[LDA] Sc5Ga2Sn in #69, V_{Sn}^0, supercell size: 32 atoms: density of states within about 0.4 eV of the Fermi energy = 1.227 states/eV per atom
[LDA] Zr4NbC2N3 in R3m, Sn substituting for Zr (site 2 of 4), 25% Sn: density of states within about 0.4 eV of the Fermi energy = 0.221 states/eV per atom
[HSEsol] Cu7Al in #225: density of states within about 0.4 eV of the Fermi energy = 0.214 states/eV per atom
[GGA-PBEsol] Mg4CuIn in C2/c: density of states within about 0.4 eV of the Fermi energy = 0.367 states/eV per atom
[GGA-PBEsol] TiRh3 in #194, Au_{Rh}, 1 out of 18: density of states within about 0.4 eV of the Fermi energy = 0.865 states/eV per atom
[r²SCAN] ThIrSi3 in #107, Si_{Ir}^0, supercell size: 25 atoms: density of states within about 0.4 eV of the Fermi energy = 0.408 states/eV per atom
[GGA-PBEsol] LuSc5Hf2N8 in #71: density of states within about 0.4 eV of the Fermi energy = 0.157 states/eV per atom, formation energy referenced to the Cmmm phases of Sc3HfN4 and Lu3HfN4 = 3.273 meV atom⁻¹
[GGA-PBEsol] Sn2Si3C2Ge3 in #119, In_{Si} (next to 4 C), 1 out of 15: density of states within about 0.4 eV of the Fermi energy = 0.111 states/eV per atom
[HSE] SrPtGa in #187: density of states within about 0.4 eV of the Fermi energy = 0.503 states/eV per atom
[r²SCAN] Nb2Se3, Sb_{Nb} (site 1 of 2) in a sheet, 1 out of 14 (remark: doubtful: the average over energy may be far from the value at the Fermi level itself, and can even change the other way): density of states within about 0.4 eV of the Fermi energy = 0.393 states/eV per atom
[HISS] Sr2YRh4Sb3 in #115, Sr_{Rh}^0 (site 3 of 3), supercell size: 30 atoms (remark: doubtful: the average over energy may be far from the value at the Fermi level itself, and can even change the other way): density of states within about 0.4 eV of the Fermi energy = 0.376 states/eV per atom
[MS-B86bl] Ir3S8 in #148, O_{S} (3-fold site), 1 out of 24: density of states within about 0.4 eV of the Fermi energy = 0.220 states/eV per atom
[GAM] YNiP2 in #119, As_{P}, 1 out of 18: density of states within about 0.4 eV of the Fermi energy = 0.312 states/eV per atom
[r2SCAN+rVV10] CaYS2 in #166, Pb_{Ca}, 1 out of 7: density of states within about 0.4 eV of the Fermi energy = 0.359 states/eV per atom
[r2SCAN+SOC] Ca3Al4Sn2 in #157, Mg_{Sn}, 1 out of 6: density of states within about 0.4 eV of the Fermi energy = 0.354 states/eV per atom
[HISS] Y2Pt4NiGa3 in #21, Si_{Ga} (8-fold site), 1 out of 9: density of states within about 0.4 eV of the Fermi energy = 0.369 states/eV per atom
[GGA-PBEsol] Rh2O3(II)-type diiron trioxide, Si_{O} (site 1 of 2), 1 out of 24: density of states within about 0.4 eV of the Fermi energy = 0.691 states/eV per atom, spin polarization around the Fermi energy = -55.28 %, total magnetic moment per cell = 42.08 μB, maximum spin magnetic moment on a single atom = 3.446 μB
[vdW-DF-C09] CaCu4In in #216, Ca_{In}^0, supercell size: 24 atoms: density of states within about 0.4 eV of the Fermi energy = 0.372 states/eV per atom
[GGA-PBEsol] LaRhCoAs2 in #129, Ga_{As} (5-fold site), dopant: Ga, 25%: density of states within about 0.4 eV of the Fermi energy = 0.544 states/eV per atom
[r2SCAN+rVV10] Ca3Ni2Sn4 in #12, Ga_{Sn} (9-fold site), 1 out of 16: density of states within about 0.4 eV of the Fermi energy = 0.483 states/eV per atom
[optB88-vdW] WRu3Ge4 in #146, V_{W}^0, supercell size: 32 atoms: density of states within about 0.4 eV of the Fermi energy = 0.567 states/eV per atom
[r²SCAN] WMn4Ru in #216, Mo_{W}, 1 out of 4 (remark: doubtful: the average over energy may be far from the value at the Fermi level itself, and can even change the other way): density of states within about 0.4 eV of the Fermi energy = 1.184 states/eV per atom
[r²SCAN] Ag10Zn2AsP in I4/mmm: density of states within about 0.4 eV of the Fermi energy = 0.299 states/eV per atom, formation energy referenced to the P4/mmm phases of Ag5ZnP and Ag5ZnAs = 0.670 meV atom⁻¹
[r²SCAN] Mg3Ga13 in #38, V_{Ga}^0 (site 1 of 7), supercell size: 32 atoms: density of states within about 0.4 eV of the Fermi energy = 0.361 states/eV per atom